When adsorbed SiHCl$_{3}$ on the Co/Si-terminated (100) surface of CoSi at a cyclopentadienyl precoverage of 1.9 nm⁻² (surface cell area 1.56 nm²) is calculated with optB88-vdW//rev-vdW-DF2 (remark: the same calculation in rev-vdW-DF2 missed its lab check on clean surfaces; a pose with a barely broken bond is lower; an adsorbed state may be short-lived; it may split as it lands; the clean surface's cell may differ in width; it binds differently on the clean surface), the adsorption energy penalty vs. the clean surface (positive = weaker binding) is 0.40 eV.
When HCO on the (0001) face of ruthenium precovered by 1,3-cyclohexadiene at 1.3 per nm² (1.59 nm² cell, chd: 1,3-cyclohexadiene) is calculated with rev-vdW-DF2 (remark: this method missed its lab check on clean surfaces; an adsorbed state may be short-lived; the search may have missed a lower arrangement of the layer; the clean surface's cell may differ in width), the adsorption energy penalty vs. the clean surface (positive = weaker binding) is -0.02 eV.